Simulation summary

## bare Ru(0001), reaction Ru(EtCp)(dmpd) → C14H19Ru* + H* (by C-H scission; Ru(EtCp)(dmpd) = (2,4-dimethylpentadienyl)(ethylcyclopentadienyl)ruthenium) at a full inhibitor layer of (dimethylamino)trimethylsilane (bound by SiMe3(NMe2) → SiC5H14N* + ½ H2; 1.9 per nm²), 1.57 nm² cell, gas at 10 Pa
transition-state theory on optB88-vdW//r2SCAN+rVV10 results
remark: not checked against measurements; the inhibitors move aside, over an unknown barrier; with estimated vibrations
Arrhenius activation energy of the reaction from the adsorbed state (250 °C): 0.97 eV
log10 of the rate constant of the reaction from the adsorbed state in s⁻¹ (250 °C): 4.6
log10 of the reverse rate constant in s⁻¹ (250 °C): 1.2
log10 of the reaction probability per collision (250 °C): -7.3

## clean Cu(111) surface, reaction HfCp(NMe2)3 → C11H22HfN3* + H* (by C-H scission; HfCp(NMe2)3 = (cyclopentadienyl)tris(dimethylamido)hafnium), surface cell area 0.88 nm², p = 10 Pa
transition-state theory on rev-vdW-DF2//r2SCAN+rVV10 results
remark: this method missed its lab check on sticking probabilities; crowded by its periodic images
Arrhenius activation energy of the reaction from the adsorbed state (250 °C): 0.33 eV
log10 of the rate constant of the reaction from the adsorbed state in s⁻¹ (250 °C): 11.8

## clean W(110) surface, reaction HfCp(NMe2)3 → C11H22HfN3* + H* (by C-H scission; HfCp(NMe2)3 = (cyclopentadienyl)tris(dimethylamido)hafnium) at a full inhibitor layer of butylamine (bound by BuNH2 → C4H10N* + ½ H2; 6.1 per nm²), less one molecule per cell,, surface cell area 1.48 nm², p = 10 Pa
transition-state theory on optB88-vdW//r2SCAN+rVV10 results
remark: not checked against measurements; from a constrained structure, not a true saddle; the inhibitors move aside, over an unknown barrier; with estimated vibrations
Arrhenius activation energy of the reaction from the adsorbed state (250 °C): 5.76 eV
log10 of the rate constant of the reaction from the adsorbed state in s⁻¹ (250 °C): -47.3
log10 of the reaction probability per collision (250 °C): -58.3

## clean TiN (100) facet, reaction phenol → C6H5O* + H* (by C-H scission, on the surface's metal atoms), surface cell area 1.16 nm², p = 10 Pa
transition-state theory on r2SCAN+rVV10 results
remark: this method missed its lab check on sticking probabilities; with estimated vibrations
Arrhenius activation energy of the reaction from the adsorbed state (250 °C): 1.35 eV
log10 of the prefactor of the reaction from the adsorbed state in s⁻¹ (250 °C): 12.6
log10 of the rate constant of the reaction from the adsorbed state in s⁻¹ (250 °C): -0.5
log10 of the reverse rate constant in s⁻¹ (250 °C): 5.7
log10 of the reaction probability per collision (250 °C): -7.8

## a-SiO2 with a surface OH coverage of 4.1 per nm², reaction O-H* + Ru(tmm)(CO)3 → O-Ru(CO)3(tmm·H)* (Ru(tmm)(CO)3 = tricarbonyl(trimethylenemethane)ruthenium) at a full inhibitor layer of methanesulfonic acid (bound by MeSO3H + OH* → CH3SO3* + H2O; 3.4 per nm²), less one molecule per cell,, surface cell area 1.45 nm², p = 10 Pa
transition-state theory on rev-vdW-DF2//r2SCAN+rVV10 results
remark: not checked against measurements; from a constrained structure, not a true saddle; one patch of a glass that a learned potential made; the slab has a lower form; with estimated vibrations
Arrhenius activation energy of the reaction from the adsorbed state (250 °C): 1.41 eV
log10 of the rate constant of the reaction from the adsorbed state in s⁻¹ (250 °C): -1.7
log10 of the reverse rate constant in s⁻¹ (250 °C): 7.5
log10 of the forward rate per site in s⁻¹, ignoring the reverse reaction (250 °C): -8.9

## amorphous MoO3 surface bearing 4.1 OH groups per square nanometer, a model of the native oxide on Mo metal, reaction O-H* + HfCl4 → O-HfCl3* + HCl at a full inhibitor layer of butanethiol (bound by BuSH + OH* → C4H9S* + H2O; 4.1 per nm²), less one molecule per cell,, surface cell area 1.46 nm², p = 10 Pa
transition-state theory on r2SCAN+rVV10 results
remark: not checked against measurements; from a constrained structure, not a true saddle; one patch of a glass that a learned potential made; the products lie above the transition state; with estimated vibrations
Arrhenius activation energy of the reaction from the adsorbed state (250 °C): 0.57 eV
log10 of the prefactor of the reaction from the adsorbed state in s⁻¹ (250 °C): 13.1
log10 of the rate constant of the reaction from the adsorbed state in s⁻¹ (250 °C): 7.6
log10 of the reaction probability per collision (250 °C): -0.1

## a-Al2O3 with a surface OH coverage of 7.2 per nm², reaction [C6H6N]* + W(CO)6 → [C6H6N]W(CO)5* + CO at a full inhibitor layer of aniline (bound by aniline + OH* → C6H6N* + H2O; 4.5 per nm²), surface cell area 1.11 nm², p = 10 Pa
transition-state theory on HSE06-D3(BJ)//r2SCAN+rVV10 results
remark: not checked against measurements; a structure isn't fully relaxed; from a constrained structure, not a true saddle; one patch of a glass that a learned potential made; the slab has a lower form; with estimated vibrations
Arrhenius activation energy of the reaction from the adsorbed state (250 °C): 5.10 eV
log10 of the rate constant of the reaction from the adsorbed state in s⁻¹ (250 °C): -37.0
log10 of the reaction probability per collision (250 °C): -50.5

## amorphous HfO2 (6.7 OH nm⁻²) with co-adsorbed MoOCl3 and Cl from MoOCl4 dissociation, reaction MoOCl3* + H2 → MoHOCl2* + HCl, surface cell area 1.19 nm², p = 10 Pa
transition-state theory on ωB97M-V//r2SCAN+rVV10 results
remark: not checked against measurements; a lower path may exist; one patch of a glass that a learned potential made; the precursor's own reaction is doubtful; the reference surface relaxed to a lower form
Arrhenius activation energy of the reaction from the adsorbed state (250 °C): 1.36 eV
log10 of the rate constant of the reaction from the adsorbed state in s⁻¹ (250 °C): -4.5
log10 of the reaction probability per collision (250 °C): -16.3